bcc Fe: theory against experiment

Density. Calculations give 8.166 g/cm³ with PBE, 7.96 g/cm³ with r²SCAN+rVV10, 8.561 g/cm³ with PBEsol and 7.88 g/cm³ with r²SCAN. Experiment gives 7.88 g/cm³ (native iron, cubic), 7.9 g/cm³ (bcc, 298 K), 7.87 g/cm³ (α, bcc, 298 K) and 7897 kg/m³, or 7.897 g/cm³ (293 K, pure).

Grüneisen parameter at 300 K. Calculations give 1.88 with r²SCAN, quasi-harmonic to first order and 1.88 with r²SCAN. Measurements give 1.6 (bcc, 298 K, from expansion, compressibility and heat capacity).

Bulk modulus. Calculations give 187 GPa with rSCAN, 213 GPa with PBE+D3, 213.3 GPa with AM05, 176 GPa with r²SCANh, 182 GPa with r²SCAN+D3, 178.5 GPa with r²SCAN, 171 GPa with RPBE, 109.3 GPa with CHGNet 0.3.0 (machine-learned potential), 208.1 GPa with rev-vdW-DF2, 122.5 GPa with PET-OMat-S (machine-learned potential), 224.3 GPa with PBEsol, 253.7 GPa with LDA, 192.9 GPa with PBE and 204.5 GPa with MACE-MPA-0 (machine-learned potential). Measurements give 168 GPa (bcc), 170 GPa (293 K), 160 GPa (bcc) and 169.8 GPa (293 K, soft iron).